Simulation summary

At the DFT (r2SCAN) level, Zr7Cr (Cmmm) shows a DOS within ~0.2 eV of E<sub>F</sub> of 1.215 states/eV per atom.